Simulation summary

Crystal  Symmetry  Case  experiment  Functional  Result
MoWZr<sub>2</sub>S<sub>8</sub>  Pm, #6  -  -  r²SCAN+D3(BJ)  lattice parameter a 5.899 Å; b 3.328 Å; lattice parameter c 12.30 Å
InIrGd  P31m, #157  point defect Pd<sub>Ir</sub> (next to 6 Gd and 3 In), 1 in 9  -  DFT (PBEsol)  lattice parameter a 7.446 Å; lattice parameter c 3.949 Å; average of the 9 shortest interatomic distances from the doping site 2.974 Å; relative change in mean atomic volume 0.449 %
MgAgCl3  P21/m  -  -  DFT (PBEsol)  lattice parameter a 7.062 Å; b 3.712 Å; lattice parameter c 8.919 Å
TaAl2  Pnma  Zr substituting for Ta, 1 in 8  -  r2SCAN meta-GGA  lattice parameter a 5.680 Å; b 3.856 Å; lattice parameter c 8.901 Å; average of the 12 shortest interatomic distances from the doping site 2.889 Å; relative change in mean atomic volume 1.540 %
platinum triiodide (PtI<sub>3</sub>)  C2/c, #15  -  density 7.414 g/cm³  r2SCAN meta-GGA  lattice parameter a 6.979 Å; b 12.23 Å; lattice parameter c 13.45 Å; density ρ 6.796 g cm⁻³; ⟨d<sub>NN</sub>⟩ 2.649 Å; ∠(a, c) of the conventional cell 101.5 degrees
V8Al4CN3  P-3m1  Fe substituting for Al (site 2 of 2), 25% Fe  -  r2SCAN meta-GGA  lattice parameter a 2.848 Å; lattice parameter c 26.03 Å; average of the 12 shortest interatomic distances from the doping site 2.730 Å; relative change in mean atomic volume -1.137 %
TiNbMo2  P4/mmm  -  -  r2SCAN meta-GGA  lattice parameter a 4.508 Å; lattice parameter c 3.184 Å
Cu<sub>2</sub>RuW  P4/mmm, #123  -  -  r2SCAN meta-GGA  lattice parameter a 3.621 Å; lattice parameter c 4.025 Å; density ρ 12.97 g cm⁻³; ⟨d<sub>NN</sub>⟩ 2.560 Å; Cu–neighbour distance averaged over the 12 closest atoms 2.658 Å
ordered HfSe<sub>1.75</sub>Te<sub>0.25</sub>  P3m1, #156  -  -  r²SCAN+D3(BJ)  lattice parameter a 3.766 Å; lattice parameter c 25.15 Å
VZrB<sub>4</sub>  P6/mmm, #191  point defect Nb<sub>Zr</sub>, 1 in 4  -  r2SCAN meta-GGA  lattice parameter a 3.071 Å; lattice parameter c 6.521 Å; average of the 12 shortest interatomic distances from the doping site 2.497 Å; relative change in mean atomic volume -1.398 %
Ag<sub>4</sub>NaCl<sub>5</sub>  I4/mmm, #139  -  -  r2SCAN meta-GGA  lattice parameter a 3.925 Å; lattice parameter c 27.73 Å; density ρ 4.913 g cm⁻³; ⟨d<sub>NN</sub>⟩ 2.767 Å; closest atom–atom distance 2.762 Å
IrZr<sub>6</sub>Sb<sub>2</sub>  P-62m, #189  -  -  r2SCAN meta-GGA  lattice parameter a 7.876 Å; lattice parameter c 3.665 Å; density ρ 8.292 g cm⁻³; ⟨d<sub>NN</sub>⟩ 2.868 Å; Sb–neighbour distance averaged over the 9 closest atoms 3.014 Å